Computed values

YSnOS2 [P4/nmm] / r²SCAN+rVV10 / incompressibility 64 GPa
Sr2PdAu3Al4 [P-4m2] / r2SCAN / incompressibility 83 GPa
InGeF7 [P2_1] / r2SCAN / incompressibility 53 GPa
Sc2MgZn3 [P-3m1] / r2SCAN / incompressibility 75 GPa
tetragonal tungsten bronze K2CeTa5O15 / r²SCAN+U / incompressibility 182 GPa
HfZrCo4B4 [P4/mmm] / r2SCAN / incompressibility 252 GPa
Y4Mg3Rh2 [P2/m] / r2SCAN / incompressibility 51 GPa
Y4SbAs2P [P2/m] / r²SCAN+rVV10 / incompressibility 80 GPa